Calculated properties

We ran scalar-relativistic MP2 on a two-atom system of uncharged Os and Hg in free space (lowest electronic state found, classical scattering by the repulsive part of the potential, by centre-of-mass energy) (remark: not checked against measurements; less sure, as one determinant describes the pair poorly) and found that its momentum-transfer cross section at 100 eV is 5.82 Å² and its momentum-transfer cross section at 300 eV is 3.84 Å².